Calculated properties

Compound	Case	Theory	Remark	Result
amorphous oxide with a metal composition of In:Ga:Zn = 1:1:4	O atom (bonded to 2 In and 2 Zn; 2.34 Å from the defect) at interstitial H (charge -1; as H on metal; nearest metals In at 1.8 Å, In at 2.1 Å, Zn at 2.2 Å, Zn at 2.4 Å and Zn at 3.2 Å)	HSE06 on r2SCAN geometries	such values missed their lab check; a learned potential made the glass; usually not the lowest form at this charge; the sign means little, as η is near 1	¹⁷O quadrupole coupling C_Q (eQV_zz/h) -2.29 MHz
AlN(10-10) with every surface Al capped by one NH2 and every surface N by one H	reaction N-H* + Ti(OiPr)4 → N-Ti(OiPr)3* + iPrOH (first ligand exchange), simulation cell of area 0.93 nm²	HSE06-D3(BJ)//r2SCAN+rVV10	r2SCAN+rVV10 missed its lab check on barriers	effective barrier with desorption included (largest climb from any state to a later one along the reaction path) 1.07 eV